1. GaAl3P4 (space group P-43m), Rh on Al's site, an ordered alloy: HSE06 hybrid DFT distance from the Rh atom to its nearest neighbour, P (charge +2) 2.27 Å, displacement of the Rh atom from the lattice site (charge +2) 0.01 Å, distance from the Rh atom to its nearest neighbour, P (charge +1) 2.28 Å, displacement of the Rh atom from the lattice site (charge +1) 0.08 Å, distance from the Rh atom to its nearest neighbour, P (charge 0) 2.32 Å, displacement of the Rh atom from the lattice site (charge 0) 0.00 Å